Crystal; Case; Functional; Remark; Energy change from the bare film (per pair of charges put on the faces, taking up HF and giving off H2O, negative if favorable) [eV]; Change in ionisation energy from the bare film (from the bulk band edge, mean of both faces) [eV]
a free-standing (101) film of 6 cation layers cut from polar orthorhombic (Pca21) HfO2; polar axis c, with 1 × (F⁻ added on the positive face and O replaced by F on the negative face) per 36 Å² cell; HSE06 on r2SCAN+rVV10 geometries; "not checked against measurements; the bare film is only metastable"; -4.243; 0.84